Simulation summary

a KPrS2 (10-14) (R-3m)/barium titanate (210) (P4mm) stack was studied in r²SCAN+rVV10 with HSE06 band edges (remark: 4f levels left out), where its valence band discontinuity ΔE_v (positive if higher in KPrS2) equals 0.898 eV and its conduction band discontinuity ΔE_c (positive if higher in KPrS2) equals 0.690 eV.
P-3m1 ZrSe2(0001) on I-42d CuPN2(110) was studied in r²SCAN+rVV10 with HSE06 band edges, where its valence band discontinuity ΔE_v (positive if higher in ZrSe2) equals 0.673 eV and its conduction band discontinuity ΔE_c (positive if higher in ZrSe2) equals -1.77 eV.
a tantalum pentoxide (110) (C2/c)/magnesium germanium arsenide (101) (I-42d) stack was studied in r²SCAN+rVV10 with HSE06 band edges, where its valence band discontinuity ΔE_v (positive if higher in Ta2O5) equals -3.48 eV and its conduction band discontinuity ΔE_c (positive if higher in Ta2O5) equals -0.308 eV.
Within r²SCAN+rVV10 with HSE06 band edges, a molybdenum disulfide (0001) (R3m)/palladium(II) selenide (001) (P4_2/mbc) stack is found to have a valence band discontinuity ΔE_v (positive if higher in MoS2) of -0.308 eV and a conduction band discontinuity ΔE_c (positive if higher in MoS2) of 0.194 eV.
Within r²SCAN+rVV10 with HSE06 band edges, an indium disilicate (010) (C2/m)/magnesium chloride (0001) (P-3m1) stack is found to have a valence band discontinuity ΔE_v (positive if higher in In2Si2O7) of 1.50 eV and a conduction band discontinuity ΔE_c (positive if higher in In2Si2O7) of -0.720 eV.
Within r²SCAN+rVV10 with HSE06 band edges, an Al5C3N (0001) (P6_3/mmc)/cadmium selenide (0001)A (P6_3mc) stack is found to have a valence band discontinuity ΔE_v (positive if higher in Al5C3N) of 0.194 eV and a conduction band discontinuity ΔE_c (positive if higher in Al5C3N) of 1.04 eV.
a platinum diphosphide (110) (Pa-3)/gallium nitride (110) (F-43m) stack was studied in r²SCAN+rVV10 with HSE06 band edges, where its valence band discontinuity ΔE_v (positive if higher in PtP2) equals 1.37 eV and its conduction band discontinuity ΔE_c (positive if higher in PtP2) equals 0.125 eV.
Within r²SCAN+rVV10 with HSE06 band edges, a cadmium sulfide (110) (F-43m)/HgCdTe2 (100) (P-4m2) [zincblende (110)] stack is found to have a valence band discontinuity ΔE_v (positive if higher in CdS) of -1.01 eV and a conduction band discontinuity ΔE_c (positive if higher in CdS) of 0.670 eV.
Within r²SCAN+rVV10 with HSE06 band edges, a Ba3Nb2O8 (01-15) (R-3m)/BaMg2Bi2 (10-11) (P-3m1) stack, fit 2 is found to have a valence band discontinuity ΔE_v (positive if higher in Ba3Nb2O8) of -4.58 eV and a conduction band discontinuity ΔE_c (positive if higher in Ba3Nb2O8) of 1.04 eV.
a barium zinc oxysulfide (010) (Cmcm)/praseodymium oxychloride (001) (P4/nmm) stack was studied in r²SCAN+rVV10 with HSE06 band edges (remark: 4f levels left out), where its valence band discontinuity ΔE_v (positive if higher in BaZnOS) equals 1.79 eV and its conduction band discontinuity ΔE_c (positive if higher in BaZnOS) equals -0.726 eV.
a CaMg2Sb2 (0001) (P-3m1)/gallium arsenide (111)B (F-43m) stack was studied in r²SCAN+rVV10 with HSE06 band edges, where its valence band discontinuity ΔE_v (positive if higher in CaMg2Sb2) equals -0.435 eV and its conduction band discontinuity ΔE_c (positive if higher in CaMg2Sb2) equals -0.567 eV.
F-43m BP(100) on Pnma GeS(100) was studied in r²SCAN+rVV10 with HSE06 band edges, where its valence band discontinuity ΔE_v (positive if higher in BP) equals 0.186 eV and its conduction band discontinuity ΔE_c (positive if higher in BP) equals 0.447 eV.
a molybdenum ditelluride (0001) (P6_3/mmc)/thorium disulfide (100) (Pnma) stack was studied in r²SCAN+rVV10 with HSE06 band edges, where its valence band discontinuity ΔE_v (positive if higher in MoTe2) equals 1.41 eV and its conduction band discontinuity ΔE_c (positive if higher in MoTe2) equals 0.967 eV.
Within r²SCAN+rVV10 with HSE06 band edges, Fm-3m Mg2Si(111) on P-3m1 CaI2(0001) is found to have a valence band discontinuity ΔE_v (positive if higher in Mg2Si) of 3.76 eV and a conduction band discontinuity ΔE_c (positive if higher in Mg2Si) of 0.0153 eV.
Within r²SCAN+rVV10 with HSE06 band edges, I4/mmm Ca4Bi2O(001) on R-3m MgAl2Se4(0001), fit 2 is found to have a valence band discontinuity ΔE_v (positive if higher in Ca4Bi2O) of 1.90 eV and a conduction band discontinuity ΔE_c (positive if higher in Ca4Bi2O) of 0.865 eV.
a thorium oxysulfide (001) (P4/nmm)/silicon (100) (Fd-3m) stack was studied in r²SCAN+rVV10 with HSE06 band edges, where its valence band discontinuity ΔE_v (positive if higher in ThOS) equals -1.44 eV and its conduction band discontinuity ΔE_c (positive if higher in ThOS) equals -0.711 eV.